Computed values

Compound & Space group & Case & Functional & Remark & Result \\
\hline
alpha-quartz silica & - & point defect P(O), M_tot = 1 μ_B at q = +2, M_tot = 2 μ_B at q = +1, metastable state at q = +2 & r²SCAN & it has rearranged away from the named sites; the spin is unsure; a lower electronic state was found; from an extrapolated curve; such values missed their lab check & energy released on relaxing charge state +2 from the equilibrium geometry of charge state +1 to its own 2.18 eV \\
step in which adsorbed TiI₄ and adsorbed SiH₃ react to give adsorbed TiI₃ and adsorbed SiH₃I on Si/Ti-terminated Ti₅Si₃(0001) & - & - & rev-vdW-DF2 & this method puts whole depositions too far uphill; the program warned about an electronic state; an adsorbate has partly split & energy of reaction with all species adsorbed separately -0.66 eV \\
beta-silicon nitride & P6₃/m & Ge(Si)–Hᵢ pair, charge +1, C1 symmetry, local vibrational mode: the 2nd highest of 4, a bend or wag of H across its bond to N & r²SCAN & - & harmonic wavenumber shift Δν for ¹⁵N-for-¹⁴N substitution at one nitrogen atom 1.07 Å from the defect's hydrogen -2.0 1/cm \\
gaseous HfCl3(NEt2) & - & name: trichloro(diethylamido)hafnium & binary-encounter-Bethe (BEB) theory on Hartree-Fock orbitals with an ωB97M-V threshold & not checked against measurements; Hartree-Fock's electronic state may differ from DFT's & 10 eV total electron ionisation (EI) cross-section 0.154 Å²; 12 eV total electron ionisation (EI) cross-section 0.455 Å²; 15 eV total electron ionisation (EI) cross-section 2.41 Å²; 20 eV total electron ionisation (EI) cross-section 8.13 Å²; 30 eV total electron ionisation (EI) cross-section 16.3 Å²; 50 eV total electron ionisation (EI) cross-section 23.1 Å² \\
AlMe2(OiPr) adsorbed on Ge(100)-(2×1), with one H on each dimer atom & - & intact molecule, surface coverage 0.78 nm^-2 & r2SCAN+rVV10 & at best metastable, as a reacted form is lower in r2SCAN+rVV10 & shortest bond from adsorbate Al to surface H 2.03 Å; largest change in aluminum-carbon bond length on adsorption 0.012 Å; largest change in aluminum-oxygen bond length on adsorption 0.011 Å \\
gas-phase reaction GaCl2(OSiMe3) → GaCl2 + OSiMe3 & - & - & a collision-limit estimate on CCSD(T)//PBE0-D3(BJ) & not checked against measurements & log10 of the upper-bound first-order rate constant (s⁻¹) in the high-pressure limit at 200 °C -29.8; log10 of the upper-bound first-order rate constant (s⁻¹) in the high-pressure limit at 300 °C -21.1; log10 of the upper-bound first-order rate constant (s⁻¹) in the high-pressure limit at 400 °C -15.0 \\
gas-phase reaction HfCpCl3 + cyclo[NHSiH2NHSiH2] → Hf(NHSiH2NHSiH2Cl)CpCl2 & - & second reactant: a molecular model of a silazane ring of two Si; surface modeled: silicon nitride & transition-state theory with Eckart tunneling on r2SCAN-D4//ωB97X-D3(BJ) & not checked against measurements; a structure keeps a stray imaginary mode; overstated, as the saddle lies below the reactants & log₁₀ of the rate coefficient in cm³ molecule⁻¹ s⁻¹ at 100 °C in the high-pressure limit -16.0; log₁₀ of the rate coefficient in cm³ molecule⁻¹ s⁻¹ at 200 °C in the high-pressure limit -16.2; log₁₀ of the rate coefficient in cm³ molecule⁻¹ s⁻¹ at 300 °C in the high-pressure limit -16.2; log₁₀ of the rate coefficient in cm³ molecule⁻¹ s⁻¹ at 400 °C in the high-pressure limit -16.2 \\
MeNH2 adsorbed on bare Rh(111) & - & intact molecule, surface coverage 1.01 nm^-2 & vdW-DF2 & the same calculation in r2SCAN+rVV10 missed its lab check & adsorption energy E_ads (negative = exothermic) -1.03 eV \\
pristine Al(111) slab & - & band of the Al-Cl stretch of Cl bonded to Al (one mode per cell) at the reacting site after the step HfCl4 → HfCl3* + Cl*, in-plane cell area of 1.1 nm² & r2SCAN+rVV10 & not checked against measurements; the product may have lower forms & out-of-plane IR intensity per cell 12 km/mol \\
TiO₂:In,Sb (rutile, 4 In_Ti + 4 Sb_Ti in 8 f.u.) & - & minimum-energy configuration among those examined, no residual stress, sp. gr. P4̄21m & HSE06 on r2SCAN+rVV10 geometries & not checked against measurements & calculated band gap 2.61 eV \\
gas-phase dissociative ionization e⁻ + GaH(NMe3) → Ga(NMe3) + H⁺ + 2 e⁻ & - & - & CCSD(T)//ωB97X-D3(BJ) & not checked against measurements & thermodynamic energy threshold E_thr at 0 K 16.52 eV \\
InCl₃ + HI → InCl₂I + HCl TS (protolysis, gas phase) & - & on the S = 0 spin surface & ωB97X-D3(BJ) & - & abs(ν_imag) 540 1/cm; sum of Hirshfeld charges on the atoms of the first reactant -0.13 e \\